Calculated properties

HfRhAs (Pnma), Ga substituting for As, 1 in 8 / PET-OMat-S (machine-learned potential) / substitution energy 0.35 eV
rock-salt cadmium sulfide, Gd_Cd center, 1 out of 16 / optPBE-vdW (remark: doubtful) / substitution energy -3.87 eV
CaCo2SiGe (I4mm, tetragonal), Zn_Si center, 1 out of 5 / r²SCAN / substitution energy 1.75 eV
γ-Nb4N3 (I4/mmm, tetragonal), Co_Nb center (5-fold site), 1 out of 20 / r2SCAN+rVV10 / substitution energy 2.21 eV
LiSn2BiSe4 (P2/m), Hf substituting for Bi, 1 in 4 / PET-OMAD-S (machine-learned potential) / substitution energy -2.08 eV
ordered LaIn0.2Al0.8 (P4/mmm, tetragonal), Zn_Al center (site 2 of 2), 1 out of 16 / PBEsol / substitution energy 0.08 eV
Sc2Mn2O7 (Fd-3m), Ti substituting for Sc, 1 in 8 / r²SCAN / substitution energy 2.00 eV
TaCo2Al (Fm-3m, cubic), vanadium incorporated on the cobalt sublattice, 1 out of 16 / r²SCAN / substitution energy 1.25 eV